crystal; case; functional; remark; result
α-cristobalite SiO2(101) with 4.9 single silanols per nm²; "C atom (bonded to 3 H and C; one of 3 alike) of intact adsorbed Y(MeCp)3, coverage 0.61 per nm²"; HSE06 ΔSCF on r²SCAN+rVV10 geometries; not checked against measurements; core-level C 1s binding-energy shift (relative to C bonded to 3 H and C in gaseous Y(MeCp)3) -0.46 eV
pristine molybdenum (110) substrate; "C atom (in C6H18N3Ti; bonded to 3 H and N; C-N 1.44 Å) of the adsorbed product of the step Ti(NMe2)4 → Ti(NMe2)3* + NMe2*, adsorption density 0.89 nm⁻²"; PBEsol ΔSCF on r²SCAN+rVV10 geometries; "not checked against measurements; the product may have lower forms; the hole is probably overscreened in this small cell"; ΔE_B(C 1s) vs. gas-phase Ti[N(CH3)2]4 (C bonded to 3 H and N) after adding Φ of the adsorbate-free surface to the Fermi-referenced E_B -0.53 eV